Calculated properties

| Compound | Space group | Method | Calculated least direct gap [eV] | Calculated band gap with spin-orbit coupling [eV] |
|---|---|---|---|---|
| CsAsP2O7 | C2 | hybrid DFT (HSE06) | 6.39 | 6.29 |